{"formula": "near-interface O vacancy in SiO2/4H-SiC(11-20)", "case": "3.9 Å into the amorphous SiO2 from interface 1, at a site bonded to 2 Si", "xc": "HSE06", "remark": "one site in one model; a metastable level; not converged with the cell's size; this method missed its lab check", "vertical level above valence band of 4H-SiC (charge +2 to +1) [eV]": 2.54, "relaxation energy after the vertical transition (charge +2 to +1) [eV]": 1.90, "mass-weighted displacement ΔQ between the charge states (+2/+1) [amu^½ Å]": 3.1}